Simulation summary

At the r²SCAN+D3(BJ) level, a neutral Hf vacancy (4-fold site) in Hf3ZrS5Te3 (Pm) (24-atom cell) shows an average outward breathing displacement of the defect's nearest neighbours of 0.070 Å and a maximum host-atom displacement of 0.951 Å.
At the PET-OMat-S (machine-learned potential) level, the Fe-Pd compound Fe4Pd5 (I4/mmm, #139) (remark: doubtful: the cell is unstable against strain in DFT) shows a G_H of 52.44 GPa, an aggregate Young's modulus Y (VRH) of 141.1 GPa, an elastic constant C11 of 235.2 GPa, an elastic constant C12 of 96.66 GPa, an elastic constant C13 of 128.5 GPa and an elastic constant C33 of 186.9 GPa.